Simulation summary

β-Si3N4 (P63/m), Pd on Si's site, net spin 3 μB at charge -1 and 2 μB at charge -2 / DD-r2SCAN (remark: the spin is unsure; such values missed their lab check) / vertical emission energy for radiative capture of an electron by the defect in charge state -1 3.07 eV / Franck-Condon photoionization energy for electron release from charge -2 4.53 eV / vertical emission energy for radiative capture of a hole by the defect in charge state -2 2.42 eV / vertical absorption energy for exciting a valence band electron to the defect at charge -1 3.88 eV
GaN (gallium nitride), vacancy–H complex (V_Ga–H_i), net spin 2 μB at charge 0 and 1 μB at charge -1 / HISS (remark: the spin is unsure; such values missed their lab check) / vertical emission energy for radiative capture of an electron by the defect in charge state 0 1.56 eV / Franck-Condon photoionization energy for electron release from charge -1 3.02 eV / vertical emission energy for radiative capture of a hole by the defect in charge state -1 1.03 eV / vertical absorption energy for exciting a valence band electron to the defect at charge 0 2.50 eV
Si (silicon), N interstitial (N_i), net spin 1 μB at charge 0 and 0 μB at charge -1, in a metastable form at charge 0 / HSE06 (remark: such energies were too low in their lab check) / vertical emission energy for radiative capture of an electron by the defect in charge state 0 0.64 eV / Franck-Condon photoionization energy for electron release from charge -1 0.92 eV / vertical emission energy for radiative capture of a hole by the defect in charge state -1 0.22 eV / vertical absorption energy for exciting a valence band electron to the defect at charge 0 0.50 eV
α-quartz SiO2 (P3221), vacancy of O, net spin 0 μB at charge +2 and 1 μB at charge +1 / HSE06 (remark: one charge is never the lowest (negative U); such energies were too low in their lab check) / vertical emission energy for radiative capture of an electron by the defect in charge state +2 1.72 eV / Franck-Condon photoionization energy for electron release from charge +1 6.82 eV / vertical emission energy for radiative capture of a hole by the defect in charge state +1 1.01 eV / vertical absorption energy for exciting a valence band electron to the defect at charge +2 6.10 eV
beta-gallium(III) oxide, O vacancy (V_O), on the O site with 3 Ga neighbours at a mean 1.87 Å, net spin 1 μB at charge +1 and 0 μB at charge 0, in a metastable form at charge +1 / r2SCAN (remark: one charge is never the lowest (negative U); such energies were too low in their lab check) / vertical emission energy for radiative capture of an electron by the defect in charge state +1 0.60 eV / Franck-Condon photoionization energy for electron release from charge 0 2.96 eV
c-indium(III) oxide, In vacancy (V_In), on the In site with 6 O neighbours at a mean 2.19 Å, net spin 1 μB at charge 0 and 0 μB at charge -1 / r2SCAN (remark: one charge is never the lowest (negative U); a lower electronic state was found; the host also self-traps holes; such energies were too low in their lab check) / vertical emission energy for radiative capture of a hole by the defect in charge state -1 0.37 eV
4H-silicon carbide (P63mc), vacancy–vacancy complex (V_C–V_Si), on the quasi-cubic site of C and the quasi-cubic site of Si, net spin 1 μB at charge -1 and 0 μB at charge -2, in a metastable form at charge -2 / HISS (remark: such values missed their lab check) / vertical emission energy for radiative capture of an electron by the defect in charge state -1 0.50 eV / Franck-Condon photoionization energy for electron release from charge -2 1.37 eV / vertical emission energy for radiative capture of a hole by the defect in charge state -2 2.31 eV / vertical absorption energy for exciting a valence band electron to the defect at charge -1 3.18 eV
baddeleyite-type hafnia, Na dopant on a Hf site (Na_Hf), net spin 1 μB at charge 0 and 0 μB at charge -1, in a metastable form at charge -1 / HSE06 (remark: the host also self-traps holes; such energies were too low in their lab check) / vertical emission energy for radiative capture of a hole by the defect in charge state -1 0.13 eV / vertical absorption energy for exciting a valence band electron to the defect at charge 0 3.31 eV